Simulation summary

At the r2SCAN+rVV10 level, TcHBrCl$_{6}$ [P1] shows an electron band mass of 16.00 mₑ.
At the r2SCAN+rVV10 level, TlGeBr$_{2}$Cl [Cm] shows an electron band mass of 0.28 mₑ.
At the r2SCAN level, TlLaCr$_{2}$O$_{8}$ [P4/nnc] shows an electron band mass of 3.30 mₑ.
At the r2SCAN+rVV10 level, AcTeI [Pmmn] shows an electron band mass of 0.63 mₑ.
At the r2SCAN+rVV10 level, vanadium oxyphosphate [C2/m] shows an electron band mass of 6.20 mₑ.
According to r2SCAN+rVV10, SrPb$_{2}$P$_{2}$ [R$\bar{3}$m] has an electron band mass of 0.18 mₑ.
At the r2SCAN+rVV10 level, C$_{3}$H$_{7}$NS [P2$_{1}$2$_{1}$2$_{1}$] shows an electron band mass of 2.20 mₑ.
At the r2SCAN+U level, Na$_{3}$Cr$_{3}$VO$_{8}$ [C2] shows an electron band mass of 4.80 mₑ.
According to r2SCAN, Li3Sc2PuSe6 [C2/m] has an electron band mass of 12.00 mₑ.
At the r2SCAN level, lanthanum orthoantimonate [P2$_{1}$/c] shows an electron band mass of 0.66 mₑ.
According to r2SCAN+U, Co2TeO3 [C2/c] has an electron band mass of 0.79 mₑ.
At the r2SCAN level, Cd2(SO4)(OH)2 [C2/c] shows an electron band mass of 0.43 mₑ.
According to r2SCAN+rVV10, HgV$_{2}$O$_{2}$F$_{8}$ [P$\bar{1}$] has an electron band mass of 5.00 mₑ.
According to r2SCAN, BaZn(SeO3)2 [P21/c] has an electron band mass of 7.10 mₑ.
At the r2SCAN+rVV10 level, RbNpH$_{2}$Cl$_{8}$ [P$\bar{1}$] shows an electron band mass of 11.00 mₑ.
According to r2SCAN+U, KUWO$_{6}$ [Imma] has an electron band mass of 1.00 mₑ.
According to r2SCAN+U, Ba$_{2}$CmWO$_{6}$ [C2/m] has an electron band mass of 1.00 mₑ.
At the r2SCAN level, K2Ag(CO3)2 [C2/m] shows an electron band mass of 0.62 mₑ.
According to r2SCAN+rVV10, pyrite-type CdSe$_{2}$ has an electron band mass of 0.55 mₑ.
According to r2SCAN+rVV10, Na$_{3}$LaSc$_{2}$Se$_{6}$ [C2/m] has an electron band mass of 0.75 mₑ.
At the r2SCAN level, K2U3Te4O18 [P-1] shows an electron band mass of 49.00 mₑ.
At the r2SCAN+rVV10 level, NdBr$_{2}$Cl [Cmcm] shows an electron band mass of 1.20 mₑ.
At the r2SCAN level, CsBC4N4 [I41/a] shows an electron band mass of 15.00 mₑ.
According to r2SCAN+rVV10, MgCrO$_{4}$·5H$_{2}$O [P$\bar{1}$] has an electron band mass of 24.00 mₑ.